[BEEF-vdW] orthorhombic intermetallic HfTaAl2 (Cmmm): calculated band gap = 0.00 eV
[DFT-PBEsol] Hf3TiSe8 (P1): transverse speed of sound in a polycrystal = 2.012 km/s, elastic Debye temperature = 238.3 K